DFT results

DFT-LDA predicts that tetragonal Hg₂SiS₄ (space group I-42m) has a calculated minimum direct energy gap of 1.237 eV. SevenNet-0 (machine-learned potential) gives Sr2Ni2SnGe3 (space group Cm) a heat of formation of -0.54 eV atom⁻¹. rSCAN gives Mo substituting for Mn in TiW2Mn (space group P4/nmm) (25% Mo) a DOS near EF (about ±0.4 eV) of 0.633 states/eV per atom. optB88-vdW predicts that substitutional S on the Se site (SSe) (next to 2 Ga and 2 In) in rhombohedral In₃Ga₃Se₈ (space group R-3m) (sublattice concentration 1/16) has a DOS near EF (about ±0.4 eV) of 0.268 states/eV per atom. HSE06 hybrid DFT gives substitutional Se on the S site (SeS) (site 3 of 3) in orthorhombic AgHg₂BS₄ (space group Pmn2₁) (sublattice concentration 1/16) a substitutional energy of 0.11 eV. PET-OMat-S (machine-learned potential) gives Rb substituting for K in KRuO4 (space group I41/a) (1 in 4) a substitutional energy of 0.02 eV. PET-OMat-S (machine-learned potential) predicts that trigonal Ti₂Co₅Ag₃ (space group P3m1) has a heat of formation of 0.26 eV atom⁻¹. r2SCAN0 predicts that stannite Cu₂CdGeSe₄ (space group I-42m) has a calculated gap between the highest occupied and lowest unoccupied levels of 1.681 eV. r2SCAN+SOC gives the (100) surface of La2AgCu (space group Pmn21) (4.7 Å film) a work function φ of 2.94 eV. optB88-vdW predicts that Co3Si (space group P63/mmc) has a DOS near EF (about ±0.4 eV) of 1.289 states/eV per atom. r2SCAN meta-GGA predicts that substitutional Hf on the Cu site (HfCu) in trigonal Cu₂Al₃ (space group P-3m1) (sublattice concentration 1/12) has a DOS near EF (about ±0.4 eV) of 0.270 states/eV per atom. HSE06 hybrid DFT gives a (0001)-oriented trigonal Pt₂AuTe₃ surface (space group P-3m1) (film 15.3 angstroms in thickness) a DOS near EF (about ±0.2 eV) of 0.192 states/eV per atom. DFT (PBEsol) predicts that substitutional Sn on the Ti site (SnTi) in Ti₂InN MAX phase (sublattice concentration 1/16) has a DOS near EF (about ±0.4 eV) of 0.515 states/eV per atom. MACE-MPA-0 (machine-learned potential) gives a (100)-oriented tetragonal TiRh₅Zn₂ surface (space group I4/mmm) (film 7.8 angstroms in thickness) a surface energy per unit area of 1.98 J/m2. vdW-DF-cx predicts that neutral interstitial He (Heᵢ) in trigonal HfAuAl (space group P31m) (27 atoms per supercell) has a DOS near EF (about ±0.4 eV) of 0.432 states/eV per atom. PET-OMat-S (machine-learned potential) gives tetragonal TiWCr₂N₂ (space group P4mm) an average volume per atom of 10.6 Å^3/atom. r2SCAN meta-GGA gives the (001) surface of TaPt (space group Pmma) (19.9 Å film) a surface energy per unit area of 2.47 J/m2. DFT (PBEsol) predicts that a (10-10)-oriented hexagonal CoAl₆Ge₂ surface (space group P-62m) (film 5.7 angstroms in thickness) has a DOS near EF (about ±0.2 eV) of 0.449 states/eV per atom. HSE06 hybrid DFT predicts that monoclinic In₅P₂AsSb₂ (space group Cm) has a calculated widest DOS gap near the Fermi level EF of 0.234 eV and a calculated gap between the highest occupied and lowest unoccupied levels of 0.234 eV. DFT-LDA predicts that a (11-20)-oriented rhombohedral InGa₄NAs₄ surface (space group R3m) (film 5.9 angstroms in thickness) has a calculated minimum direct energy gap of 0.568 eV. r2SCAN meta-GGA predicts that a sheet of VPt4S3Se7 (space group Cm) (1 layer) (remark: doubtful) has an E_vac − E_CBM of 4.88 eV. HSE06 hybrid DFT gives a (001)-oriented tetragonal CrAg₈ surface (space group I4/mmm) (film 6.1 angstroms in thickness) (remark: doubtful: it includes the strain energy of another functional's geometry) a surface energy per unit area of 0.90 J/m2. HSE06 hybrid DFT predicts that a neutral vacancy on the Zn sublattice (VZn) (site 2 of 3) in tetragonal Ba₂Au₃Zn₄Ge (space group P-4m2) (supercell size: 30 atoms, reference: pure elements) (remark: doubtful: it includes the strain energy of another functional's geometry) has a ΔEf of 0.63 eV. vdW-DF3-opt2 gives orthorhombic Au₃AgSn₂ (space group Cmcm) a DOS near EF (about ±0.4 eV) of 0.383 states/eV per atom.